Simulation summary

Formula; Space group; System; Theory; Remark; Result
rutile GeO2; P42/mnm; Gd on Ge's site; r2SCAN with HSE06 band edges + a polaron self-interaction correction; "the host's gap may be too narrow; this method missed its lab check; 4f levels left out"; "(0/−) charge transition level above the VBM 0.84 eV; (0/−) charge transition level below the CBM 2.92 eV"
orthorhombic HfO₂ (hafnium dioxide); Pca2₁; complex of a Si substitutional on Hf and an Al substitutional on Hf (Si_Hf–Al_Hf), ground-state structure at each charge state q; DD-r2SCAN; not checked against measurements; "(−/3−) charge transition level above the VBM 5.71 eV; pressure dependence of the (-1/-3) level above EV, d(ET − EV)/dP 26 meV/GPa; pressure coefficient of the (-1/-3) transition level relative to the conduction band, as depth below the CBM -14 meV/GPa"
Sb substituting for Se in free-standing monolayer 1T-ZrSe₂; -; -; dielectric-dependent range-separated hybrid r2SCAN; such values missed their lab check; "(0/−) charge transition level above the VBM 0.91 eV; (0/−) charge transition level below the CBM 0.91 eV; vacuum-aligned ε(0/-1) -5.59 eV"
an extra Tl atom in amorphous Al2O3; -; mean over cells' lowest sites; r2SCAN; "not checked against measurements; a learned potential made the glass; charge or spin leaves the guest in some cells"; (+/0) charge transition level above the VBM 4.01 eV
diamond cubic elemental silicon; Fd3̄m; complex of interstitial O and substitutional In (Oᵢ–In_Si), overall spin moment 1 μB when the defect charge is 0, 0 μB when it is -1; HSE06; the pair isn't bound at some charges; "(0/−) charge transition level above the VBM 0.35 eV; (0/−) charge transition level below the CBM 0.79 eV"
alpha-quartz silicon(IV) oxide; P3₂21; complex of a Ge substitutional on Si and an Al substitutional on Si (Ge_Si–Al_Si), overall spin moment 1 μB when the defect charge is 0, 0 μB when it is -1; r2SCAN; this method missed its lab check; "(0/−) charge transition level above the VBM 0.83 eV; (0/−) charge transition level below the CBM 5.78 eV"
4H-SiC; P63mc; As on Si's site next to S on C's site, in its lowest form at each charge; HSE06; "the pair may not be bound; its two charges lie on unlike sites or axes; not checked against measurements"; "(3+/2+) charge transition level above the VBM 1.33 eV; pressure dependence of the (+3/+2) level above EV, d(ET − EV)/dP 9 meV/GPa; pressure coefficient of the (+3/+2) transition level relative to the conduction band, as depth below the CBM -7 meV/GPa"
A-type lanthanum(III) oxide; -; C substitutional on La (C_La), total magnetic moment 1 μB for q = -2 and 2 μB for q = -3, metastable configuration at q = -3; HISS; "it has rearranged away from the named sites; one charge is never the lowest (negative U); the same atoms are lower as another defect; the host itself traps this carrier about as well; this method missed its lab check"; "(2−/3−) charge transition level above the VBM 5.58 eV; (2−/3−) charge transition level below the CBM 0.31 eV"
monoclinic Al₇BN₈; Cm; Re substitutional on Al (Re_Al), chemically ordered alloy, 4b site, 4 N neighbors, mean bond length 1.90 Å; G0W0@r2SCAN + r2SCAN relaxation energies; "spin-orbit coupling matters here, and is left out; less sure for a partly filled d or f shell; the host's gap may be too narrow; not converged with the cell's size; not checked against measurements"; (+/0) charge transition level above the VBM 3.46 eV
monoclinic zirconium oxide; -; Mg substitutional on Zr (Mg_Zr), overall spin moment 1 μB when the defect charge is +1, 0 μB when it is 0; r2SCAN; "the same atoms are lower as another defect; the host itself traps this carrier about as well; this method missed its lab check"; "(+/0) charge transition level above the VBM 0.26 eV; (+/0) charge transition level below the CBM 3.90 eV"
wurtzite AlN; P63mc; Sb on N's site, net spin 2 μB at charge +2 and 1 μB at charge +1; HSE06; the spin is unsure; "(2+/+) charge transition level above the VBM 1.39 eV; (2+/+) charge transition level below the CBM 4.20 eV"
an extra Ni atom in amorphous SiOCN with 11% H; -; mean over cells' lowest sites; HSE06 on r2SCAN geometries; "not checked against measurements; the glass is a bond-switching model"; "(2+/+) charge transition level above the VBM 1.13 eV; (+/0) charge transition level above the VBM 2.42 eV"
cubic C (carbon); Fd3̄m; complex of substitutional O and substitutional Be (O_C–Be_C), ground-state structure at each charge state q; DD-r2SCAN; -; "(−/2−) charge transition level above the VBM 4.82 eV; pressure dependence of the (-1/-2) level above EV, d(ET − EV)/dP 4 meV/GPa; pressure coefficient of the (-1/-2) transition level relative to the conduction band, as depth below the CBM 1 meV/GPa"
luzonite-type Ga₀.₇₅Al₀.₂₅As; -; interstitial B (Bᵢ), ordered phase of the alloy; r2SCAN with HSE06 band edges; "a lower state may be missing; a charge may not be stable"; "(+/0) charge transition level above the VBM 1.10 eV; (+/0) charge transition level below the CBM 0.57 eV; (0/−) charge transition level above the VBM 1.17 eV; (0/−) charge transition level below the CBM 0.50 eV"
rhombohedral Pb₂ZrTiO₆ (lead zirconate titanate 50/50); R3m; Pt substitutional on Ti (Pt_Ti); r2SCAN with HSE06 band edges + a polaron self-interaction correction; "spin-orbit coupling matters here, and is left out; less sure for a partly filled d or f shell; may be too deep; the host's gap is unsure"; "(+/0) charge transition level above the VBM 0.68 eV; (+/0) charge transition level below the CBM 3.20 eV"
orthorhombic ordered Mg₀.₅Zn₀.₅O; Pmc2₁; Pb substitutional on Mg (Pb_Mg), ordered phase of the alloy; G0W0@r2SCAN + r2SCAN relaxation energies; "spin-orbit coupling matters here, and is left out; an unsure finite-size correction; the host's gap may be too narrow; not converged with the cell's size; not checked against measurements"; (2+/+) charge transition level above the VBM 1.75 eV
yttrium aluminum garnet (Y₃Al₅O₁₂); -; interstitial Ag (Agᵢ); r2SCAN with HSE06 band edges; "a lower state may be missing; less sure for a partly filled d or f shell; an unsure finite-size correction; the host's gap may be too narrow"; "(3+/2+) charge transition level above the VBM 1.06 eV; (3+/2+) charge transition level below the CBM 5.19 eV"
B1 magnesium monoxide; -; vanadium substitutional on Mg, ground-state structure at each charge state q; r2SCAN; not checked against measurements; "(2+/+) charge transition level above the VBM 1.36 eV; pressure dependence of the (+2/+1) level above EV, d(ET − EV)/dP -10 meV/GPa; pressure coefficient of the (+2/+1) transition level relative to the conduction band, as depth below the CBM 71 meV/GPa"
InGaZnO4; P2/m; Li on Zn's site next to Li on Zn's site, with its cations ordered, net spin 1 μB at charge -1 and 0 μB at charge -2; DD-r2SCAN; the pair isn't bound at some charges; "(−/2−) charge transition level above the VBM 1.94 eV; (−/2−) charge transition level below the CBM 2.14 eV"
ordered Hf₀.₅Zr₀.₅O₂; Pc; Sb substitutional on Hf (Sb_Hf), total magnetic moment 0 μB for q = -3 and 1 μB for q = -4, metastable configuration at q = -4; HISS; "one charge is never the lowest (negative U); the same atoms are lower as another defect; the host itself traps this carrier about as well; this method missed its lab check"; "(3−/4−) charge transition level above the VBM 6.26 eV; (3−/4−) charge transition level below the CBM 0.23 eV"
cassiterite (tin(IV) oxide); -; complex of a Zn substitutional on Sn and a Nb substitutional on Sn (Zn_Sn–Nb_Sn), ground-state structure at each charge state q; HSEsol; not checked against measurements; "(+/0) charge transition level above the VBM 0.34 eV; pressure dependence of the (+1/0) level above EV, d(ET − EV)/dP -4 meV/GPa; pressure coefficient of the (+1/0) transition level relative to the conduction band, as depth below the CBM 58 meV/GPa"
hafnon (hafnium(IV) silicate); -; interstitial Ag (Agᵢ); HSE06; "a lower state may be missing; the carriers may be the host's own; less sure for a partly filled d or f shell; a charge may not be stable; the host's gap may be too narrow; this method missed its lab check"; "(3+/2+) charge transition level above the VBM 0.18 eV; (3+/2+) charge transition level below the CBM 7.06 eV"
rhombohedral Bi2Se3; R-3m; N on Se's site, on the 6c site with 3 Bi neighbours at a mean 2.85 Å; r2SCAN+rVV10 with HSE06 band edges + a hydrogenic model with r2SCAN's band mass; "spin-orbit coupling matters here, and is left out; this method missed its lab check"; "(0/−) charge transition level above the VBM 0.00 eV; (0/−) charge transition level below the CBM 0.81 eV"
θ-aluminium oxide; C2/m; complex of a Si substitutional on Al and a Mg substitutional on Al (Si_Al–Mg_Al), ground-state structure at each charge state q; DD-r2SCAN; "the pair may not be bound; not checked against measurements"; "(0/2−) charge transition level above the VBM 7.95 eV; pressure dependence of the (0/-2) level above EV, d(ET − EV)/dP 20 meV/GPa; pressure coefficient of the (0/-2) transition level relative to the conduction band, as depth below the CBM 25 meV/GPa"